Simulation summary

r²SCAN run on intermetallic CoNi6Ga (P4/mmm) finished: largest atomic moment = 2.09 μB, magnetisation = 0.73 T, size of the spin polarisation at Fermi level = 64 %, lead of parallel spins over the best other order = 18 meV per magnetic atom
r²SCAN run on lithium oxide (Li4O) (R-3m) finished: formation energy = -1.0 eV/atom
r²SCAN run on Cd2Nb2O6F (Fd-3m), (210) surface finished: surface energy = 0.7 J/m2
r²SCAN run on GeNbO4 (I41md) finished: density = 5.98 g/cm³, energy above competing phases = 110 meV/atom, cohesive energy = 5.87 eV/atom